[PBE+D3(BJ)] Br2Cl3F3 [Cm], +1.5% biaxial strain in the (001) plane: theoretical direct gap Eg,dir = 1.718 eV
[GGA-PBE] ScNbO₄ (scandium orthoniobate) [Cmmm], +2.4% (010) biaxial strain, out-of-plane dimension fixed: orientationally averaged effective hole mass (harmonic average) = 2.224 m_0, E_strain = 23.04 meV/atom, mean biaxial stress (tension positive) = 12.30 GPa